Simulation summary

W$_{2}$S$_{2}$SeTe in P3m1, #156, Mo$_{W}$ center (next to 3 S and 3 Te), 1/8 substitution
functional: PET-OMat-S+D3(BJ) (machine-learned potential)
energy of substitution: -0.42 eV

β-lithium phosphate, N$_{O}$ center (site 2 of 3), 1/16 substitution
functional: SevenNet-l3i5 (machine-learned potential)
energy of substitution: 5.50 eV

Bi$_{2}$TeI in R$\bar{3}$m, #166, As$_{Te}$ center, 1/8 substitution
functional: r2SCAN+D3(BJ)-ATM
remark: doubtful
energy of substitution: 0.64 eV

CuGaSiO4 in Cc, Mn substituting for Cu, 1 in 6
functional: vdW-DF-cx
remark: doubtful: it includes the strain energy of another functional's geometry
energy of substitution: -0.86 eV

ordered Ga$_{0.5}$Al$_{0.5}$As in P1, #1, Sn$_{Al}$ center (site 1 of 3), 1/6 substitution
functional: PET-OMat-S (machine-learned potential)
energy of substitution: 1.23 eV

Ag3Li3Ga2 in P-6m2, In substituting for Ag, 1 in 9
functional: PBE
remark: doubtful: it includes the strain energy of another functional's geometry
energy of substitution: -0.01 eV

ordered Hf$_{0.5}$Ti$_{0.5}$N in P$\bar{6}$m2, #187, Sn$_{Ti}$ center, 1/9 substitution
functional: r²SCAN
energy of substitution: 7.06 eV

mercury sulfide (HgS) in P6$_{3}$mc, #186, As$_{S}$ center (site 1 of 2), doped at 1 in 16, biaxially strained by +0.75% in the (0001) plane
functional: PBEsol
energy of substitution: 1.24 eV